Calculated properties

Calculations on Si2H6* → SiH3SiH2* + H* on Mo(110) already carrying 10.7 × 10¹⁴ F adatoms/cm² (slab cell with a surface area of 1.12 nm²) with optB88-vdW//rev-vdW-DF2 (remark: the same calculation in rev-vdW-DF2 missed its lab check on clean surfaces' barriers; the layer rearranges into a higher form than its reference, and a lower one may exist; the layer has a lower arrangement that the search missed) yield a reverse activation barrier from the separately adsorbed products of 1.84 eV.